Computed values

- decomposition of MoO₂Br₂* to MoO₂Br* + Br* over silicon-terminated Mo₃Si(110) with preadsorbed hydrogen (14.8 atoms/nm²), 1.35 nm² cell: rev-vdW-DF2 (remark: the barrier may be too high, as the path starts above the reactants' lowest state; the layer rearranges into a higher form than its reference, and a lower one may exist) length of the breaking Mo-Br bond in the transition state 4.33 Å, magnitude of the imaginary frequency at the transition state in the rigid-slab approximation 22 cm-1, q_Bader(ads) at the TS -2.55 e, ZPVE correction to the forward barrier height -0.03 eV
- tetragonal CNTi₂ (I4₁/amd), interstitial Na diffusion, an ordered alloy: optB86b-vdW on r²SCAN geometries (remark: not checked against measurements) migration barrier in all three dimensions 0.66 eV, dissolution energy of Na at the rate-limiting saddle point (reference: bulk sodium) 10.38 eV
- amorphous ternary oxide containing indium and zinc in a mole ratio of 1 to 5, In atom (bonded to 4 O; 3.93 Å from the defect) at an O vacancy (charge +2; the missing O was bonded to 2 In and 2 Zn; nearest metals In at 2.4 Å, In at 2.5 Å, Zn at 2.6 Å, Zn at 2.6 Å and Zn at 3.4 Å): r²SCAN (remark: not checked against measurements; a learned potential made the glass; without the cell's charged background, about 0.2 eV higher per unit of positive charge; with the core hole its sign may differ) In 1s BE shift (initial state only) vs. mean In BE of the defect-free film 0.46 eV, initial-state ΔBE(In 1s) vs. the same atom without the defect -0.05 eV
- cubic AlIr (Pm-3m), helium trapped by the aluminum vacancy, He next to 8 Ir and 6 Al: r²SCAN (remark: the real crystal is probably full of vacancies, unlike this ideal one) nearest He–Ir separation 2.63 Å, nearest He–Al separation 2.93 Å, distance from He to the nearest ideal Al lattice site (vacant) 0.00 Å
- clean (-111) facet of m-HfO₂, band of the antisymmetric deformation of CH3 bonded to N (8 modes per cell) at the reacting site after the step SiMe2(NMe2)2 → SiMe2(NMe2)* + NMe2*, 1.3 nm² cell: r²SCAN+rVV10 (remark: such values missed their lab check in r2SCAN+rVV10; the product may have lower forms) min. harmonic freq. in the band 1458 cm-1, ν̃_harm of the band's highest-wavenumber component 1505 cm-1, harmonic wavenumber for polarization perpendicular to the surface 1490 cm-1, harmonic frequency for in-plane polarization 1482 cm-1
- pre-reaction complex of the gas-phase oxidative addition Rh(Me-amd)(CO)₂ + HI → RhH(Me-amd)I(CO)₂, singlet; Me-amd: N,N'-dimethylacetamidinate: ωB97M-V//ωB97X-D3(BJ) (remark: not checked against measurements) enthalpy at 298 K with respect to the infinitely separated reactants -29.4 kJ mol⁻¹
- cubic CoAl (cobalt monoaluminide) (Pm-3m), O atoms randomly occupying interstitial sites, 11.8 per 100 lattice sites, begun with parallel moments: GGA-PBEsol (remark: the interstitials may not be on their most stable site; not fully relaxed) N(EF) 0.46 states/(eV atom)
- BiSbTe3 (P2/m), Pd on Bi's site, an ordered alloy: DD-RSH-CAM (remark: an unsure finite-size correction; a charge may not be stable; this method missed its lab check on levels) ZPL position for hole capture by a center of charge -2 0.30 eV, reorganization energy for hole capture by the q = -2 defect 0.29 eV, classical hole capture barrier from the configuration coordinate diagram (initial charge -2) 0.00 eV
- hexagonal lanthanum sesquioxide (P-3m1), Fe dopant on a La site (Fe(La)), charge +2, spin 7/2, about Cs symmetry, nucleus: La with 8 O at 2.35 to 2.85 Å, 4.2 Å from the atom with the most spin: DD-PBE0 on HSE06 geometries spin-up minus spin-down electron count in the atom's Voronoi cell -0.010 electrons
- extra O atom at an interstitial site near the amorphous HfO₂/amorphous In₂O₃ interface, 6.8 Å into the amorphous In2O3 from interface 1, bonded to 1 In + 2 O at charge +2, bonded to 4 In at charge -2: HSE (remark: one site in one model; a metastable level; the glass itself may hold the carrier; the defect moves or rebonds away from this site; this method missed its lab check; includes rebonding) vertical defect level above the valence band edge of amorphous In₂O₃, charge state +1 to 0 2.75 eV, ionic relaxation energy in charge state 0 after a vertical transition from charge state +1 1.61 eV, total mass-weighted displacement, +1/0 12.2 amu^½ Å
- C vacancy with added H near the interface of nitrided SiO2 on the polar faces of 4H-SiC, 3.8 Å into the 4H-SiC from interface 1, the Si face, (0001), of 4H-SiC against nitrided SiO2: HSE (remark: one site in one model; the passivant doesn't stay bonded at the defect; the defect moves or rebonds away from this site; not checked against measurements) Eb(H) at constant q = -1 (vs. free H atom, Eb > 0 means bound) 2.54 eV, Eb(H) at constant q = -2 (vs. free H atom, Eb > 0 means bound) 1.71 eV, H binding energy Eb (free-atom reference, positive if bound, EF at the 4H-SiC CBM) 1.90 eV
- MoSi₂(112) surface reaction MoO₂Br₂* → MoO₂Br* + Br* (tetragonal structure, Si-terminated slab, 16.9 at./nm² of preadsorbed Si), 1.24 nm² cell: harmonic transition-state theory on RPBE//rev-vdW-DF2 (remark: the layer has a lower arrangement that the search missed; the surface itself rearranges; counts from the reactant's rearranged layer; the top may be too high, as its layer is in a higher form than the reactant's; may be too fast, as any rise to the separated fragments isn't counted) log10 of the reactive sticking probability at 300 °C 0.0